When CH2CHCHCH(a) → CHCHCHCH(a) + H(a) on the Ru(0001) facet is calculated with harmonic transition-state theory on RPBE//rev-vdW-DF2, the log10 of the rate constant of the forward reaction in s⁻¹ at 200 °C is 9.0, the log10 of the rate constant of the forward reaction in s⁻¹ at 300 °C is 9.6, the log10 of the rate constant of the forward reaction in s⁻¹ at 400 °C is 10.0 and the log10 of the reverse rate constant in s⁻¹ at 300 °C, per site at unit coverages is 6.1.
When a Cu_{Si} center in diamond cubic silicon [Fd-3m] (charge 0, spin 1/2, about Cs symmetry, nucleus: Si with 4 Si at 2.35 to 2.36 Å, 3.86 Å from the atom with the most spin, mean of 2 alike) is calculated with DD-PBE0 on HSE06 geometries (remark: not the lowest state that a search found; not HSE06's ground state; may be spin-contaminated; sensitive to the k-mesh; the isotropic part lacks core polarization), the ²⁹Si isotropic hf coupling (Axx + Ayy + Azz)/3 is -12.2 MHz and the b(²⁹Si) (A∥ = a + 2b) is -4.04 MHz.
When the reaction O-H* + PCl3 → O-PCl2* + HCl on OH-terminated amorphous Al2O3 (7.2 OH nm⁻²) (1.11 nm² cell) is calculated with rev-vdW-DF2//r2SCAN+rVV10 (remark: r2SCAN+rVV10 missed its lab check on barriers; a lower path may exist; includes a surface proton's move; one patch of a glass that a learned potential made; other bonds change too; the slab has a lower form), the reaction barrier from the adsorbed state is 0.79 eV.
We ran r2SCAN+rVV10 on the etch step (*Ge)(*Si)(*SiCl)GeCl + Cl2(g) → (*Si)(*SiCl)GeCl2 + *GeCl (Cl2 breaking the Ge-Ge back bond) on Cl/Si0.5Ge0.5(100)-(2×1) at a coverage of one Cl on each dimer atom (at the Ge that starts bonded to Cl at 2.16, Si at 2.40, Si at 2.47 and Ge at 2.44 Å, whose 2.44 Å bond breaks, 1.22 nm² cell) (remark: not checked against measurements; one random arrangement of the alloy) and found that its adsorption energy E_ads before reaction (negative = exothermic) is -0.20 eV and its energy of the product state with respect to the non-interacting reactants is -1.37 eV.
We ran HSE06 on Lu5Si3C [P63/mcm] (r2SCAN structure) and found that its average carrier speed at the Fermi level is 3.28 ×10⁵ m/s.
When a W_{Ge} center in argutite (germanium dioxide) (in its lowest form at each charge) is calculated with r2SCAN (remark: not checked against measurements), the relaxation volume ΔV_rel of the 0 charge state is 7.4 Å^3.
We ran rev-vdW-DF2 on r2SCAN+rVV10 geometries on the reaction B-N + HF → B-F + H-N of one molecule with one B-N bond in trigonally bonded (sp²) a-BN (at one 1.46 Å bond picked for a low transition state, with the attacked B bonded to 3 N, and the leaving N to 3 B at angles of 95° and 139° to the bond) (remark: barely checked against measurements; the glass is a bond-switching model; probably about 0.2 eV too low, to judge by coupled cluster on molecules; the highest of 2 saddles; next to no barrier is left with zero-point energy) and found that its ETS − E(lowest state of the molecule beside the bond) is 0.02 eV.
When an unsupported (010) nanosheet comprising 8 cationic layers of antipolar Pbca-HfO2 (indexed on a 10.0 × 5.2 × 5.0 Å cell, bare) is calculated with one-shot HSE06 on r2SCAN+rVV10 orbitals and geometries (remark: not checked against measurements; the k-mesh can miss a band edge), the electron affinity from the bulk CBM, averaged over both surfaces is 3.88 eV.
When a lone silver (Ag) atom on free-standing pristine monolayer 1H-MoS2, lattice stretched 4% in both in-plane directions (at the transition state for passing through) is calculated with r2SCAN+rVV10, the vertical distance from the sheet midplane is 0.00 Å, the net Bader charge of Ag is 0.24 e, the Ag magnetic moment (Hirshfeld) is 0.03 μB, the net spin moment is 1 μB, the r_min(Ag–S) is 2.43 Å and the r_min(Ag–Mo) is 2.56 Å.
When migration of the N atom deeper into Mo at its (111) surface (1.9 N atoms/nm², from its most stable site on the surface to that up to 2.15 Å deep) is calculated with RPBE on rescaled rev-vdW-DF2 geometries, the effective barrier for the overall process, ZPE not included is 3.09 eV.
When Bi5HfLa3 [P6_3/mcm] (r2SCAN structure) is calculated with LAK + Boltzmann transport with a constant relaxation time (remark: the same calculation in r2SCAN missed its lab check on Hall coefficients for a constant mean free path; without dispersion, so weakly bound layers or chains may lie too far apart; so anisotropic that a polycrystal's value can lie far from the mean), the ordinary low-field Hall coefficient RH for B ∥ a at 295 K (negative for electrons) is 11.1 ×10⁻¹⁰ m³/C, the 295 K low-field ordinary Hall coefficient (B along c, electrons negative, holes positive) is -12.1 ×10⁻¹⁰ m³/C and the orientationally averaged weak-field ordinary Hall coefficient at 295 K is 3.39 ×10⁻¹⁰ m³/C.
When an O atom (neighbours Ga at 1.85 Å (which has 4 O), In at 2.08 Å (5 O), In at 2.09 Å (5 O)) in InGaZnO4 in a low-density amorphous state at 5.53 g/cm³ (defect-free, quenched sample 3, 1 eV broadening, energy scale calibrated to ZnO's measured peak) is calculated with r2SCAN with a full core hole (remark: such values missed their lab check; a learned potential made the glass), the oxygen K-edge XAS onset (0.25 Mb cross-section threshold) is 531.82 eV, the centroid energy of the O K-edge absorption spectrum between 528 and 548 eV is 538.66 eV, the O K-edge XANES peak energy (peak 1 of 3) is 533.7 eV, the O K-edge XAS peak position (peak 2 of 3) is 538.8 eV and the O K-edge absorption peak energy (3rd of 3 peaks) is 544.1 eV.
We ran detailed balance with unit sticking on r2SCAN+rVV10//rev-vdW-DF2 on AlH2I adsorbed on the (110) facet of Al3Ti with Al as the terminating layer (remark: the same calculation in rev-vdW-DF2 missed its lab check on binding energies) and found that its lg(k_des/s⁻¹) at T = 200 °C is -6.2, its lg(k_des/s⁻¹) at T = 300 °C is -2.1 and its lg(k_des/s⁻¹) at T = 400 °C is 0.8.
When the reaction Al(N(CH3)2)2(Me-amd)* → Al(N(CH3)2)2* + Me-amd* on Al-terminated RuAl(100) (Me-amd: N,N'-dimethylacetamidinate) is calculated with rev-vdW-DF2 (remark: this method missed its lab check; the saddle is mainly another motion than the bond's breaking), the Ea from the adsorbed reactant is 0.79 eV and the apparent activation energy relative to the gas-phase reactant is -2.10 eV.
We ran scalar-relativistic ωB97M-V on the Au + Au system (two neutral atoms in free space) (lowest electronic state found, relative to the separate atoms) (remark: not checked against measurements) and found that its interatomic potential energy U(r) at r = 1.6 Å is 25.49 eV, its interatomic potential energy U(r) at r = 1.8 Å is 8.928 eV, its interatomic potential energy U(r) at r = 2 Å is 1.785 eV, its interatomic potential energy U(r) at r = 2.2 Å is -1.044 eV and its interatomic potential energy U(r) at r = 2.4 Å is -1.934 eV.
We ran RPBE//rev-vdW-DF2 on CH3CH2CHC* → CH3CHCHC* + H* on the Si-terminated CoSi2(111) surface and found that its Ea from the adsorbed reactant is 1.07 eV.